| formula | symmetry | system | theory | remark | ε_trans (⊥ load, ⊥ [21̄1̄0]) at ε_axial = +1% [%] | ε_trans (⊥ load, ⊥ [21̄1̄0]) at ε_axial = +2.5% [%] | ε_trans (⊥ load, ⊥ [21̄1̄0]) at ε_axial = +5% [%] | ε_trans (⊥ load, ⊥ [21̄1̄0]) at ε_axial = +7.5% [%] | ε_trans (⊥ load, ⊥ [21̄1̄0]) at ε_axial = +10% [%] | ε_trans (⊥ load, ⊥ [21̄1̄0]) at ε_axial = +12.5% [%] |
|---|---|---|---|---|---|---|---|---|---|---|
| Ru (elemental ruthenium) | P6₃/mmc, hexagonal | periodically ordered alloy containing 1 Ca_Ru per 16 Ru lattice sites, cell formula Ru₁₅Ca, SG P6̄m2, charge 0, tensile axis [0001], other σ_ij = 0 | DFT (r2SCAN) | run without spin, though a magnetic state lies lower at the highest stress | -0.2 | -0.6 | -1.1 | -1.5 | -2.0 | -2.4 |